Computed values

PtPdSi2 (space group P21/m, monoclinic), neutral V_{Si} (site 2 of 2), simulation box of 32 atoms by r²SCAN => electronic DOS in a window of about ±0.4 eV centered on the Fermi energy 0.218 states/eV per atom
Nb2C (space group P-3m1) by BEEF-vdW => electronic DOS in a window of about ±0.4 eV centered on the Fermi energy 0.498 states/eV per atom
Pd2NiZn (space group P4/mmm), Al substituting for Zn, 1 in 8 by r²SCAN => electronic DOS in a window of about ±0.4 eV centered on the Fermi energy 0.827 states/eV per atom
Pt3Pd3GeSi2 (space group P3, trigonal), neutral V_{Pd}, simulation box of 27 atoms by HISS => electronic DOS in a window of about ±0.4 eV centered on the Fermi energy 0.153 states/eV per atom
Mo2Cr3Fe (space group R-3m) by LDA => electronic DOS in a window of about ±0.4 eV centered on the Fermi energy 1.385 states/eV per atom
Ca2Ir2GaSi (space group P4mm), neutral H interstitial, 24-atom cell by GGA-PBEsol => electronic DOS in a window of about ±0.4 eV centered on the Fermi energy 0.369 states/eV per atom
Mn4CuAl5 (space group P4/mmm), neutral Al-on-Mn antisite (site 2 of 2), 40-atom cell by r²SCAN+rVV10 => electronic DOS in a window of about ±0.4 eV centered on the Fermi energy 0.442 states/eV per atom, spin polarization near the Fermi level -23.98 %, net μ_spin per cell 40.52 μB, largest on-site spin moment 3.058 μB
Mn4ZnN3 (space group P63/mmc), Cd substituting for Zn, 25% Cd by r²SCAN+rVV10 => electronic DOS in a window of about ±0.4 eV centered on the Fermi energy 0.482 states/eV per atom, spin polarization near the Fermi level 10.52 %, net μ_spin per cell 56.92 μB, largest on-site spin moment 3.533 μB